First-principles data

GW (G0W0 from PBE) gives ordered MoSe0.5Te1.5 [P3m1] (+0.5% biaxial strain in the (0001) plane) a theoretical smallest direct gap of 1.065 eV.
GGA-PBEsol gives TiTaO4 [Cmmm] (-0.5% biaxial strain in the (100) plane) a lattice constant a of 6.630 Å, a lattice constant b of 6.714 Å, a lattice constant c of 2.969 Å, a density of 7.359 g/cm³, a mean distance to the nearest neighbour of 1.990 Å and a shortest distance from Ti to its first shell of neighbours of 1.986 Å.